Crystal, Case, Theory, Remark, Result
amorphous In-Zn oxide (In:Zn = 1:5), "O atom (bonded to 1 In and 3 Zn; 2.86 Å from the defect) at an O vacancy holding one H (charge +1; as H on metal; the missing O was bonded to 4 Zn; nearest metals Zn at 2.0 Å, Zn at 2.1 Å, Zn at 2.2 Å, Zn at 2.6 Å and Zn at 3.6 Å)", r2SCAN meta-GGA, "not checked against measurements; a learned potential made the glass; includes a lasting rearrangement of the glass; without the cell's charged background, about 0.2 eV higher per unit of positive charge; with the core hole its sign may differ", initial-state O 1s binding energy relative to the average for oxygen in the defect-free film 0.20 eV; initial-state oxygen 1s core-electron binding energy minus that of the same atom without the defect 0.19 eV
"Sr single atom on pristine 1H-phase MoS2 monolayer, free-standing", "initial adsorption site, periodic layer of 81 atoms per supercell", r²SCAN+rVV10, the spin state depends on the k-mesh, "HOMO energy relative to the vacuum level on the atom's side -3.09 eV; LUMO level, with the atom-side vacuum level as zero -2.89 eV"